Calculated properties

With rVV10, we obtain for Zr substituting for Ti (next to 3 Se and 3 Te) in Ti2Pd3Te8Se2 (P3m1) (1 in 6) a N(E) within ~0.4 eV of E_F of 0.643 states/eV per atom.
Calculations on Cr5Rh (P4/mmm) with MVS (remark: doubtful) yield a N(E) within ~0.4 eV of E_F of 0.727 states/eV per atom, a near-E_F spin polarization of 71.08 % and a max. atomic spin moment m_s of 3.067 Bohr magnetons.
Calculations on Cd_Al (next to 6 Al, 2 Mo, 2 Rh and 2 W) in WMoRhAl₅ (P4/mmm) (1-in-20 replacement) with PBEsol yield a N(E) within ~0.4 eV of E_F of 0.684 states/eV per atom.
With OFR2, we obtain for Ge_Ga in Mg₂PtGaO₆ (R3) (1-in-4 replacement) a N(E) within ~0.4 eV of E_F of 0.396 states/eV per atom.